Computed values

r²SCAN, for the best-conducting or the mean polarisation run on Ti3SiN2 [P63/mmc] (remark: above a zero of ε1 at 0.36 eV that is too damped to count) finished: lowest plasmon energy (best-conducting or mean polarization) = 16.03 eV
r2SCAN run on Ho5CuS4 [I4/m], (001) surface finished: E_surf = 0.86 J/m2
HSE06, on the structure from r²SCAN run on NiMnO3H [Cmc21] finished: electronic part of the relative permittivity (εel) = 4.39
the bands' velocities (r²SCAN, with PBEsol's spin-orbit correction) run on Sc3Te2Se2 [C2/m] finished: Drude plasma frequency from r2SCAN, SOC-corrected where applicable = 2.80 eV
HSE06 run on AlCd2AgS4 [I-42m] finished: calculated minimum vertical gap between the valence and conduction bands = 2.49 eV, calculated band gap with SOC = 2.45 eV, density = 4.32 g/cm^3, signed distance to the hull of all other phases (positive above) = 0 meV atom⁻¹
HSE06 run on double perovskite BiLuSr2O6 finished: calculated minimum vertical gap between the valence and conduction bands = 3.97 eV
r²SCAN+rVV10 run on SnPtTe [Pca21] finished: magnetic moment per atom = 0.00 μ_B/atom
r2SCAN run on CuBTeS [Cc] finished: bulk modulus B0 = 94 GPa
PBEsol, from the optical spectrum run on K3Tl4Te4 [Immm], wavelength: 555, thickness: 200 finished: ωp,intra = 2.44 eV
r2SCAN run on TbHBr2 [P63/mmc] finished: r2SCAN-calculated ε_inf = 4.01
r²SCAN+rVV10 run on In2Cs4S5 [P-1] finished: average volume per atom = 34.3 Å³ per atom
r2SCAN run on Ag2HgSnTeS3 [P1], (011) surface (remark: perhaps lowered by a distortion) finished: E_surf = 0.25 J/m2
derived from Berry phases for the Born charges (r²SCAN+U) run on VHfO4 [P2/c] finished: max. principal BEC of V = 5.49 e
optB86b-vdW run on Bi2P2S3 [R-3m] finished: formation energy = -0.14 eV/atom
a fit to the RPA's screening (on r²SCAN's bands) run on CuAl5Se8 [F-43m] finished: inverse range of the dielectric screening = 1.24 Å⁻¹
r²SCAN+U run on Bi2Ga2Al2O9 [Pbam] finished: density = 6.64 g/cm^3, signed distance to the hull of all other phases (positive above) = 13 meV atom⁻¹
r²SCANh run on Al17O21N3 [P1] (remark: without LO-TO splitting) finished: highest phonon wavenumber at q = 0 (without LO–TO splitting) = 936 1/cm
HSE06 run on Ba2ScSbO6 [Fm-3m], temperature: 300 finished: c-axis lattice thermal conductivity at 300 K from the Boltzmann transport equation with HSE06 = 8.32 W/m-K
r2SCAN run on hollandite-type Ti3AlKO8 [Cm], (010) face finished: E_surf = 1.46 J/m2
r²SCAN+rVV10 run on SnInBr3 [R3c], (10-14) face finished: E_surf = 0.15 J/m2
r2SCAN run on scandium chromite (ScCrO3) [R3c], temperature: 300 finished: fractional four-phonon contribution to the inverse lifetime of heat-carrying phonons at 300 K from Boltzmann transport theory at the r2SCAN level = 2.4 %, thermal-conductivity-weighted median phonon mean free path at 300 K from r2SCAN BTE calculations = 66.4 nm
HSE06 with spin-orbit coupling where it matters, at 300 K run on lanthanum copper oxytelluride (LaCuOTe) [P4/nmm] finished: hole density-of-states effective mass (HSE06) = 0.54 m0, conduction-band DOS effective mass from HSE06 = 0.49 m0
Meep, on r²SCAN run on InHgCu4 [F-43m] finished: wire-grid PER at 365 nm = 21.0 dB, transmittance of the wire-grid polariser at a wavelength of 365 nm = 67 %
r²SCAN+rVV10 run on SnMnTl2Se4 [I-42m] finished: magnetic moment per atom = 0.00 μ_B/atom